First-principles data

compound; system; functional; remark; minimum Cu-Mo distance from the solute [Å]; minimum Cu-Ta distance from the solute [Å]; net atomic charge of the Cu solute (Bader) [e]; local magnetic moment of the Cu solute from Hirshfeld analysis [Bohr magnetons]; Voronoi atomic volume of segregated Cu [Å3]
Cu at the Mo/TaN coincidence phase boundary, (110) plane of Mo against the Ta-terminated (0001) plane of WC-type TaN; minimum-energy site, areal solute density 1/1.05 nm⁻², commensurate 15:14 surface cells, θ = 0.4°, ε(TaN) = 1.4%, -0.7%; DFT (r2SCAN); an idealized interface, with no sites tried inside the TaN; 2.66; 2.71; -0.51; 0.00; 16.1